DFT results

harmonic transition-state theory on rev-vdW-DF2 gives the dissociation of adsorbed SiH₂CH₃ into adsorbed SiHCH₃ and H on Si/Ti-terminated C54 TiSi₂(131) (a < b < c setting) (remark: this method missed its lab check on barriers) a log10 k_fwd (s⁻¹) at 200 °C of 10.3, a log10 k_fwd (s⁻¹) at 300 °C of 10.9, a log10 k_fwd (s⁻¹) at 400 °C of 11.3 and a log10(k_rev/s⁻¹) at 300 °C, per site at unit coverages of 9.9.
harmonic transition-state theory on r2SCAN+rVV10//rev-vdW-DF2 gives SiH₂I₂* → SiHI₂* + H* on I-precovered, Si-terminated CoSi₂(111) (6.3 I/nm²) (slab cell with a surface area of 1.12 nm²) (remark: the same calculation in rev-vdW-DF2 missed its lab check on clean surfaces' barriers; the layer has a lower arrangement that the search missed) a log10 k_fwd (s⁻¹) at 200 °C of 3.9, a log10 k_fwd (s⁻¹) at 300 °C of 5.5, a log10 k_fwd (s⁻¹) at 400 °C of 6.7 and a log10(reaction probability per collision from the gas) at 300 °C, site blocking by the layer ignored of -6.0.
harmonic transition-state theory on r2SCAN+rVV10//rev-vdW-DF2 predicts that the reaction Al(CH3CH(CH2)CH3)3I* → Al(CH3CH(CH2)CH3)3* + I* on Al/Cu-terminated θ-CuAl2(101) (remark: the same calculation in rev-vdW-DF2 missed its lab check on barriers; no saddle was found on the path) has a log10 k_fwd (s⁻¹) at 200 °C of 12.0, a log10 k_fwd (s⁻¹) at 300 °C of 12.4, a log10 k_fwd (s⁻¹) at 400 °C of 12.7 and a log10(k_rev/s⁻¹) at 300 °C, per site at unit coverages of 9.2.
harmonic transition-state theory on RPBE//rev-vdW-DF2 gives MoCl₄(ads) → MoCl₃(ads) + Cl(ads) on Mo(321) at a Cl precoverage of 7.2 nm⁻² (slab cell with a surface area of 1.11 nm²) (remark: the layer rearranges into a higher form than its reference, and a lower one may exist; an adsorbed state may be short-lived; it may split as it lands; the saddle has no imaginary mode on a rigid slab; the saddle is mainly another motion than the bond's breaking; may be too fast, as any rise to the separated fragments isn't counted; the reactant is unbound in this method, so this means little) a log10 k_fwd (s⁻¹) at 200 °C of 12.4, a log10 k_fwd (s⁻¹) at 300 °C of 12.4 and a log10 k_fwd (s⁻¹) at 400 °C of 12.4.
harmonic transition-state theory on RPBE//rev-vdW-DF2 gives the step H₂O* → OH* + H* on DMPD-precovered Ru(101̄5) (1.2 DMPD/nm²) (1.69 nm² cell, dmpd: 2,4-dimethylpentadienyl) a log10 k_fwd (s⁻¹) at 200 °C of 6.2, a log10 k_fwd (s⁻¹) at 300 °C of 7.3, a log10 k_fwd (s⁻¹) at 400 °C of 8.1 and a log10(k_rev/s⁻¹) at 300 °C, per site at unit coverages of 0.5.
harmonic transition-state theory on r2SCAN+rVV10//rev-vdW-DF2 gives the dissociation of adsorbed HCOO into adsorbed HCO and O on Ir(100) (remark: the same calculation in rev-vdW-DF2 missed its lab check on barriers) a log10 k_fwd (s⁻¹) at 200 °C of 5.0, a log10 k_fwd (s⁻¹) at 300 °C of 6.3, a log10 k_fwd (s⁻¹) at 400 °C of 7.2 and a log10(k_rev/s⁻¹) at 300 °C, per site at unit coverages of 6.5.
harmonic transition-state theory on rev-vdW-DF2 gives the decomposition of the PH adsorbate to H and P adatoms on rhodium (100) (remark: this method missed its lab check on barriers; the saddle is mainly another motion than the bond's breaking) a log10 k_fwd (s⁻¹) at 200 °C of 7.4, a log10 k_fwd (s⁻¹) at 300 °C of 8.4, a log10 k_fwd (s⁻¹) at 400 °C of 9.1 and a log10(k_rev/s⁻¹) at 300 °C, per site at unit coverages of 4.2.
harmonic transition-state theory on r2SCAN+rVV10//rev-vdW-DF2 predicts that the reaction Ni(dmap)2* → Ni(CH3N(CH3)CH2C(CH3)O)(dmap)* + H* on Ni/Si-terminated NiSi(111) precovered with 2.6 Si per nm² (1.54 nm² cell, dmap: 1-dimethylamino-2-propoxide) (remark: the same calculation in rev-vdW-DF2 missed its lab check on clean surfaces' barriers; the barrier may be too high, as the path starts above the reactants' lowest state; may be too fast, as any rise to the separated fragments isn't counted) has a log10 k_fwd (s⁻¹) at 200 °C of 2.4, a log10 k_fwd (s⁻¹) at 300 °C of 4.3, a log10 k_fwd (s⁻¹) at 400 °C of 5.6 and a log10 γ at 300 °C, γ = reaction probability per gas-surface collision of 0.0.